crystal; space group; theory; remark; energy at which direct absorption first reaches 1 per micrometre [eV]; calculated absorption threshold measured from the band-gap energy [eV]; energy at which direct absorption first reaches 10 per micrometre [eV]; linear absorption coefficient (direct transitions, 589 nm) [per μm]; ideal PCE at 0.5 μm absorber thickness (direct transitions only) [%]
Gd3YV4O16; C222, no. 21; r²SCAN shifted to the HSE06 gap; -; 4.80; 0.30; 5.21; 0.00; 0.0
C3H9F6N3O2V2; P222_1, no. 17; r²SCAN+U+rVV10 shifted to the HSE06 gap; -; 4.49; 0.10; 5.77; 0.00; 0.0
Ca2MnTa2O8; C2/c, no. 15; r²SCAN+U shifted to the HSE06 gap; -; 4.53; 0.11; 4.73; 0.00; 0.0
TlNpVCl6; P-31c, no. 163; r²SCAN+U+rVV10 shifted to the HSE06 gap; -; 4.21; 0.51; 4.95; 0.00; 0.1
BaH4I2O10·2H2O; C2/c, no. 15; r²SCAN shifted to the HSE06 gap; -; 4.64; 0.49; 5.13; 0.00; 0.0
C8H5NO6; C2/c, no. 15; r²SCAN+rVV10 shifted to the HSE06 gap; -; 4.51; 0.00; 4.60; 0.00; 0.0
C19H21NO3; P1, no. 1; r²SCAN+rVV10 shifted to the HSE06 gap; -; 5.07; 0.03; 5.08; 0.00; 0.0
KVTeO6; P-31c; r²SCAN shifted to the HSE06 gap; -; 3.54; 0.52; 3.77; 0.00; 1.2
AgZnAsS3; Cc, no. 9; r²SCAN shifted to the HSE06 gap; -; 3.19; 0.30; 3.27; 0.00; 2.6
Cs4OCl2; C2/m, no. 12; r²SCAN+rVV10 shifted to the HSE06 gap; -; 3.95; 1.05; 4.57; 0.00; 0.8
KLi2I3; P-4m2, no. 115; r²SCAN+rVV10 shifted to the HSE06 gap; -; 5.03; 0.17; 5.85; 0.00; 0.0
SrSiH6; R-3m, no. 166; r²SCAN shifted to the HSE06 gap; -; 3.95; 1.02; 4.97; 0.00; 0.0
Ba2La3Cr3Ti2O15; Cmmm, no. 65; r²SCAN+U shifted to the HSE06 gap; -; 2.96; 0.07; 3.58; 0.00; 4.5
C6H16N2O6P2Pb; C2/c; r²SCAN shifted to the HSE06 gap + spin-orbit coupling; -; 5.02; 0.44; 5.15; 0.00; 0.0
C9H17NO3; P-1, no. 2; r²SCAN+rVV10 shifted to the HSE06 gap; -; 6.26; 0.03; 6.74; 0.00; 0.0
C10H12CdN2O8S2; P2_1/c, no. 14; r²SCAN+rVV10 shifted to the HSE06 gap; -; 5.36; 0.08; 5.45; 0.00; 0.0
Li2BaMg(PO4)2; P-3, no. 147; r²SCAN shifted to the HSE06 gap; -; 8.21; 0.33; 8.56; 0.00; 0.0
Cs2CaZn2O4; C2/m; r²SCAN shifted to the HSE06 gap; -; 3.86; 0.06; 4.94; 0.00; 0.2
Rb2TlCd2F7; I4/mmm, no. 139; r²SCAN shifted to the HSE06 gap; -; 6.27; 0.56; 6.34; 0.00; 0.0
Sr(VO)2(PO4)2; Fdd2, no. 43; r²SCAN+U shifted to the HSE06 gap; -; 3.50; 0.28; 5.06; 0.00; 1.2
CsNa2CuO2; Pnnm, no. 58; r²SCAN shifted to the HSE06 gap; -; 3.78; 0.47; 4.54; 0.00; 0.5
MgGa2VO6; P1, no. 1; r²SCAN+U shifted to the HSE06 gap; -; 3.02; 0.06; 4.75; 0.00; 3.4
Na2HgSnCl6; R3, no. 146; r²SCAN+rVV10 shifted to the HSE06 gap; -; 2.96; 0.38; 2.96; 0.00; 4.2
TmCrO3; Pnma, no. 62; r²SCAN+U shifted to the HSE06 gap; 4f levels left out; 4.68; 0.23; 5.29; 0.00; 0.0